{"formula": "C3Si5", "sg": "P3m1", "case": "neutral C_i, 32-atom simulation cell", "xc": "rMS-RPBEl", "electronic density of states near the Fermi level (within about 0.4 eV) [states/eV per atom]": 0.134}
{"formula": "Sb3Te2", "sg": "R-3m", "xc": "DFT (LDA)", "electronic density of states near the Fermi level (within about 0.4 eV) [states/eV per atom]": 0.521}
{"formula": "Sr2Rh4NiSb3", "sg": "C222", "case": "Pt substituting for Rh (site 2 of 3), 1 in 12", "xc": "r2SCAN+rVV10", "remark": "doubtful: it includes the strain energy of another functional's geometry", "energy of substitution [eV]": 0.15}
{"formula": "LaO4Sb", "sg": "I4_1/a", "case": "(001) surface plane, 5.8 Å thin film", "xc": "hybrid DFT (HSE06)", "calculated E_gap [eV]": 4.67}
{"formula": "Fe4Si4Y3", "sg": "I-43m", "case": "neutral Xe_i, 33-atom simulation cell", "xc": "MS-PBEl", "electronic density of states near the Fermi level (within about 0.4 eV) [states/eV per atom]": 0.631}
{"formula": "GeS7Sb4", "sg": "P-3m1", "case": "neutral Ge_i, 36-atom supercell, referenced to the pure elements", "xc": "PET-OMat-S (machine-learned potential)", "remark": "doubtful: it includes the strain energy of another functional's geometry", "E_f [eV]": 1.41}
{"formula": "AgLa5Pb3", "sg": "P6_3/mcm", "case": "Sr_La (14-fold site), 1 of 20 replaced", "xc": "DFT (r2SCAN)", "electronic density of states near the Fermi level (within about 0.4 eV) [states/eV per atom]": 0.858}
{"formula": "HfSe3TeTi", "sg": "P3m1", "case": "I_Te, 1 of 4 replaced", "xc": "rVV10", "energy of substitution [eV]": -0.55}
{"formula": "Al5Cu7Zr", "sg": "C2", "case": "neutral V_Al (next to 6 Al, 7 Cu and 1 Zr), 26-atom supercell, referenced to the pure elements", "xc": "hybrid DFT (HSE06)", "remark": "doubtful: it includes the strain energy of another functional's geometry", "E_f [eV]": 2.28}
{"formula": "FeRh2Ge", "case": "(100) film, about 8 Å thick (on the ordered crystal's own axes), with Ru for the outermost Fe", "xc": "DFT (r2SCAN)", "electronic density of states near the Fermi level (within about 0.2 eV) [states/eV per atom]": 0.652, "spin polarization P close to the Fermi level [%]": -2.05, "maximum local spin moment [μB]": 3.353}
{"formula": "Ni2Cu", "sg": "I41/amd", "case": "(001) surface, 20.9 Å film", "xc": "DFT (r2SCAN)", "avg. NN distance rNN [angstrom]": 2.448, "extent of the slab's atomic coordinates along the surface normal [angstrom]": 19.31, "minimum distance between any two atoms [angstrom]": 2.395}
{"formula": "AgInMg2S4", "sg": "I-42m", "case": "Sb_Mg, 1 of 10 replaced", "xc": "DFT (r2SCAN)", "energy of substitution [eV]": 5.20}
{"formula": "Y2AuCuSi2", "sg": "P-6m2", "case": "(11-20) surface, 4.2 Å film", "xc": "SOGGA", "remark": "doubtful: it includes the strain energy of another functional's geometry", "γ_surf [J m-2]": 1.59}
{"formula": "AgMnSe2", "sg": "R3m", "xc": "PET-OMat-S (machine-learned potential)", "remark": "not the ground state", "c44 [GPa]": 12.27, "ν (Hill average)": 0.401, "polycrystalline P-wave velocity [km s⁻¹]": 3.496, "isotropic aggregate VS [km s⁻¹]": 1.420, "Debye temperature ΘD from the average sound velocity [K]": 170.6}
{"formula": "CaPb4S5", "sg": "I4/m", "case": "neutral Pb vacancy, 30-atom cell, from the pure elements", "xc": "AM05", "remark": "doubtful: it includes the strain energy of another functional's geometry", "E_f [eV]": 2.59}
{"formula": "La2PtSi", "sg": "P2_1/m", "xc": "vdW-DF3-opt1", "heat of formation [eV/atom]": -0.91}
{"formula": "BaGa2Pd2Y", "sg": "P-3m1", "case": "(11-20) surface plane, 9.0 Å thin film", "xc": "DFT (r2SCAN)", "γ_surf [J m-2]": 0.96}
{"formula": "Mn2CrGeS6", "sg": "R3", "xc": "DFT (r2SCAN)", "electronic density of states near the Fermi level (within about 0.4 eV) [states/eV per atom]": 0.306, "spin polarization P close to the Fermi level [%]": 44.98, "maximum local spin moment [μB]": 3.892}
{"formula": "V2NbTa2C5", "sg": "R-3m", "case": "neutral V-on-Ta antisite, 40-atom cell", "xc": "r2SCAN+SOC", "remark": "doubtful: the cells may differ in a second way, such as a distortion that only some of them made, so their differences needn't come from the stated change", "electronic density of states near the Fermi level (within about 0.4 eV) [states/eV per atom]": 0.402}
{"formula": "PtS3Se7Sn4", "sg": "Cm", "xc": "DFT (r2SCAN)", "calculated smallest direct gap [eV]": 1.234}
{"formula": "L12-ordered Au3Cu", "case": "Pt_Au, 1 of 24 replaced", "xc": "AM05", "remark": "doubtful: it includes the strain energy of another functional's geometry", "energy of substitution [eV]": -0.21}
{"formula": "Mg2Zn4GeO8", "sg": "I4/mmm", "xc": "DFT (LDA)", "remark": "doubtful: it includes the strain energy of another functional's geometry", "mixing energy relative to Mg6GeO8 and Zn6GeO8 in the Fm-3m structure [meV/atom]": -6.447}
{"formula": "Ni3Pt4", "sg": "R3", "case": "neutral Pt_Ni, Pt-rich case, periodic cell with 28 atoms", "xc": "r2SCAN+rVV10", "remark": "doubtful: it includes the strain energy of another functional's geometry", "E_f [eV]": -0.17}
{"formula": "AgIrScZr", "sg": "F-43m", "case": "neutral V_Ir, 32-atom supercell, referenced to the pure elements", "xc": "DFT (PBEsol)", "E_f [eV]": 2.92}
{"formula": "Cd4PbTe5", "sg": "Imm2", "case": "(100) surface plane, 9.2 Å thin film", "xc": "DFT (PBEsol)", "γ_surf [J m-2]": 0.23}
{"formula": "O5SiZn2", "sg": "Cm", "case": "Al_Zn, 1 of 8 replaced", "xc": "r2SCAN+D3(BJ)-ATM", "energy of substitution [eV]": -3.95}
{"formula": "Ti4MoC4", "sg": "I4/m", "xc": "DFT (r2SCAN)", "cell length a [angstrom]": 6.808, "c lattice constant [angstrom]": 4.350, "density ρ [g/cm³]": 5.527, "avg. NN distance rNN [angstrom]": 2.067, "average nearest-neighbor distance around Ti (CN = 5) [angstrom]": 2.150}
{"formula": "Ga3As2Sb", "sg": "P31m", "case": "(10-10) surface, 18.5 Å film", "xc": "DFT (r2SCAN)", "avg. NN distance rNN [angstrom]": 2.475, "extent of the slab's atomic coordinates along the surface normal [angstrom]": 17.22, "minimum distance between any two atoms [angstrom]": 2.405}
{"formula": "Co8NbTa2Ti", "sg": "Pmm2", "case": "neutral Ti_Ta (next to 12 Co, 2 Ta and 2 Ti), 24-atom simulation cell", "xc": "DFT (r2SCAN)", "remark": "doubtful", "average nearest-neighbor outward relaxation at the defect site [angstrom]": -0.008, "maximum change in position of a host atom [angstrom]": 0.018}
{"formula": "CuHfMgZn", "sg": "F-43m", "case": "neutral Hf_Cu, 32-atom supercell, referenced to the pure elements", "xc": "DFT (LDA)", "remark": "doubtful: it includes the strain energy of another functional's geometry", "E_f [eV]": 1.45}
{"formula": "Mg2Y3Sc", "case": "(101) film, about 14 Å thick ({301} on the underlying tetragonal axes), with In for the outermost Mg", "xc": "hybrid DFT (HSE06)", "vacuum work function [eV]": 3.60}
{"formula": "Au5BiCu", "sg": "P4/mmm", "case": "Zn_Cu, 1 of 4 replaced", "xc": "rMS-RPBEl", "electronic density of states near the Fermi level (within about 0.4 eV) [states/eV per atom]": 0.363}